Simulation summary

Fr2GeP2 [Ibam], neutral Ge-on-P antisite, 30-atom cell
functional: CAM-B3LYP
calculated largest energy gap near the Fermi level: 3.681 eV
calculated occupied-unoccupied gap: 3.681 eV
total spin moment per cell: 1 μ_B
largest single-site spin moment (m_max): 0.312 μ_B

NbTi₂Te₂Se₄ [C2/m]
functional: rVV10
near-Fermi-level density of states (DOS, window half-width ≈ 0.4 eV): 0.567 states/eV per atom
enthalpy of mixing ΔH_mix from the C2/m end members NbTi₂Te₆ and NbTi₂Se₆: 1.924 meV/atom

RhPtPd2Ga2, (110) film, about 7 Å thick (on the ordered crystal's own axes), with In for the outermost Ga
functional: DFT-HSE06
near-Fermi-level density of states (DOS, window half-width ≈ 0.2 eV): 0.426 states/eV per atom

In₄NP₂As [P1], Pb dopant on an In site (site 3 of 4), substitution level 1/16
functional: DFT-r2SCAN
ΔE_sub: 0.9 eV

BaZn₂Al [R3m]
functional: MACE-MPA-0 (machine-learned potential)
remark: without LO-TO splitting
maximum zone-center phonon frequency (no LO-TO splitting): 226 cm-1

PbAl₂ZrO₆(112̄0) [P3̄m1], d_slab = 3.4 Å
functional: HISS+SOC
remark: doubtful: it includes the strain energy of another functional's geometry
surface energy per unit area: 0.4 J/m²

VTaO4 [I-4m2], Cd substituting for V, 1 in 5
functional: DFT-PBEsol
near-Fermi-level density of states (DOS, window half-width ≈ 0.4 eV): 0.365 states/eV per atom
spin polarization around the Fermi energy: 90.50 %
total spin moment per cell: 6.838 μ_B
largest single-site spin moment (m_max): 1.356 μ_B

Hf₂CSb [P6₃/mmc]
functional: DFT-PBEsol
lowest optical phonon frequency at Γ (imaginary shown as negative): 59.12 cm-1

Pb₃SnO₆(112̄0) [R3̄], d_slab = 5.9 Å
functional: DFT (LDA)
remark: doubtful: it includes the strain energy of another functional's geometry
surface energy per unit area: 0.6 J/m²

Ba6PdAu2Ag [R3], neutral Pd-on-Au antisite (7-fold site), 30-atom cell
functional: DFT-r2SCAN
near-Fermi-level density of states (DOS, window half-width ≈ 0.4 eV): 0.660 states/eV per atom

MgTi₂Pd₄Zn [R3̄m], neutral Mg vacancy, supercell size: 32 atoms, reference: pure elements
functional: SevenNet-l3i5 (machine-learned potential)
formation energy E_f: 1.3 eV

MnPt3O8 [R-3m], sheet, 1 layer
functional: DFT-HSE06
remark: not the ground state
net magnetic moment μ: 0.2 μ_B/atom